4-layer stack of BN in Ab Bc Cb Ba stacking, stacking listed bottom to top, anions in uppercase by optB86b-vdW (remark: not checked against measurements) => valence band maximum relative to the vacuum above -5.721 eV, conduction band minimum relative to the vacuum above -1.582 eV
AbA-BcB-AbA-BcB-stacked 4-layer MoS2, stacking listed bottom to top, anions in uppercase by DFT-LDA (remark: not checked against measurements) => valence band maximum relative to the vacuum above -5.473 eV, conduction band minimum relative to the vacuum above -4.615 eV
AbA BcB-stacked WSe2 bilayer at 0° twist, at 1 GPa vertical pressure, sites listed from the bottom up, capitals for anions by optB86b-vdW (remark: not checked against measurements) => valence band maximum relative to the vacuum above -5.149 eV, conduction band minimum relative to the vacuum above -3.857 eV
antiparallel ZrS2/GaSe heterobilayer with AbbA CbA stacking (ZrS2 on top), site order bottom to top, uppercase = anion, coherently strained layers by r²SCAN+rVV10 (remark: not checked against measurements) => valence band maximum relative to the vacuum above (at 0.17 of the way from Γ to K) -6.065 eV, share of the valence band maximum on layer 1 from the bottom 90 %, share of the valence band maximum on layer 2 from the bottom 10 %, conduction band minimum relative to the vacuum above (at M) -5.250 eV, share of the conduction band minimum on layer 1 from the bottom 1 %, share of the conduction band minimum on layer 2 from the bottom 99 %